Calculated properties

[GGA-PBE] In₃Al₃P₅As in P1: average distance from Al to its 4 nearest neighbors = 2.416 angstrom
[vdW-DF-cx] CdSb(010) in Pbca, 8.3 Å thick film: ionization energy = 4.4 eV
[PBEsol+D3(BJ)] Zn2AsBr in R3m, (11-20) surface, 4.1 Å film: surface energy σ = 0.5 J m-2
[GGA-PBEsol] Pb₄Te₃S in Pm3̄m: average volume per atom = 32 Å³/atom
[GGA-PBE] NdMn6Si3Ge3 in P3m1: average volume per atom = 14 Å³/atom
[HSE03] alpha-Sr2VO4 in I4/mmm, neutral V interstitial, 35-atom cell: M_tot per cell = 10 Bohr magnetons, maximum atom-resolved spin moment = 1.449 Bohr magnetons
[PET-MAD-S 1.6 (machine-learned potential)] C54 TiSi2 in Fddd, neutral Si vacancy, 36-atom cell, Si-rich: defect formation enthalpy ΔH_f = 1.9 eV
[GGA-PBEsol] TiZr₂N₃(001) in Immm, 9.4 Å thick film: mean nearest-neighbour distance = 2.137 angstrom, extent of the slab's atomic coordinates along the surface normal = 7.629 angstrom, minimum distance between any two atoms = 2.062 angstrom
[GGA-PBE] Sn₃SiO₈ in Cmmm, Cl_O (next to 1 Si and 2 Sn), 1-in-16 replacement: unit-cell edge length a = 7.191 angstrom, lattice parameter b = 6.654 angstrom, c = 6.245 angstrom, average bond length at the dopant site (3 nearest neighbors) = 2.438 angstrom, volume change per atom = 9.656 %
[SevenNet-l3i5 (machine-learned potential)] NbSiC₂(112̄0) in R3m, 9.6 Å thick film: surface energy σ = 1.6 J m-2
[r²SCAN] NaYbS2 in R-3m, neutral Xe interstitial, 28-atom cell, from the pure elements: defect formation enthalpy ΔH_f = 6.0 eV
[rev-vdW-DF2] ThCr2Si2-type BaRh2As2 in I4/mmm, (101) surface, 11.5 Å film: work function φ = 4.1 eV